Calculated properties

- Ti3Co4Ge4 (space group Immm): r2SCAN meta-GGA density of states within about 0.4 eV of the Fermi level 0.708 states/eV per atom
- orthorhombic W3V (space group Immm): HSE06 hybrid DFT (remark: doubtful: the average over energy may be far from the value at the Fermi level itself, and can even change the other way) density of states within about 0.4 eV of the Fermi level 0.351 states/eV per atom
- tetragonal SnV2Ti (space group P42/mmc), neutral Sn on the Ti site, simulation box of 32 atoms: r2SCAN+D3(BJ)+SOC density of states within about 0.4 eV of the Fermi level 1.110 states/eV per atom
- tetragonal Pd2V5Ti (space group P-4m2): r2SCAN-L density of states within about 0.4 eV of the Fermi level 1.209 states/eV per atom
- tetragonal La2CaSi2 (space group P4/mbm), Ga incorporated on the Si sublattice, 1 of 12 replaced: HSE06 hybrid DFT density of states within about 0.4 eV of the Fermi level 0.391 states/eV per atom
- tetragonal W4TiSi10 (space group I4/mmm): DFT-LDA density of states within about 0.4 eV of the Fermi level 0.202 states/eV per atom
- tetragonal AlRu5Ti4 (space group P4/mmm): OFR2 density of states within about 0.4 eV of the Fermi level 0.298 states/eV per atom
- triclinic Sn2GeTe4 (space group P-1), neutral Kr interstitial defect, simulation box of 35 atoms: MS0 density of states within about 0.4 eV of the Fermi level 0.416 states/eV per atom
- tetragonal InLa2Ge2 (space group P4/mbm), Hg incorporated on the In sublattice, 1 of 6 replaced: HISS density of states within about 0.4 eV of the Fermi level 0.359 states/eV per atom
- orthorhombic Zn5RhY6 (space group Cmmm): DFT (PBEsol) density of states within about 0.4 eV of the Fermi level 0.692 states/eV per atom, shear modulus (Hill average) 36.14 GPa, Young's modulus (Hill average) 93.27 GPa, Poisson's ratio (Hill average) 0.290, longitudinal speed of sound in a polycrystal 4.424 km/s, transverse speed of sound in a polycrystal 2.404 km/s
- hexagonal Ta3S4 (space group P63/m), Se incorporated on the S sublattice (6-fold site), 1 of 16 replaced: r2SCAN meta-GGA density of states within about 0.4 eV of the Fermi level 0.378 states/eV per atom
- La2PtPd5 (space group Pbam): DFT-LDA density of states within about 0.4 eV of the Fermi level 0.400 states/eV per atom